DFT results

When aqueous [Ru(C3H4N2)2(OH)(H2O)3]²⁺ (octahedral, doublet, ligand bound by 2 ring N, protonated at ring N ×2; ligand, in any protonation state: imidazole) is calculated with B3LYP-D4/C-PCM with no outer waters, the highest harmonic frequency is 3806 cm-1. When [Au(C2HO4)(H2O)3]2+ (solvent: water) (square planar, singlet, ligand bound by 1 carboxyl O, protonated at carboxyl O; ligand, in any protonation state: oxalate) is calculated with B3LYP-D4/C-PCM with no outer waters, the highest harmonic frequency is 3694 cm-1. We ran B3LYP-D4/C-PCM with no outer waters on the uncharged aqueous species [Ce(C10H12N2O8)(H2O)2] (distorted dodecahedral, singlet, ligand bound by 2 amine N and 4 carboxyl O; ligand, in any protonation state: ethylenediaminetetraacetate) and found that its highest harmonic frequency is 3825 cm-1.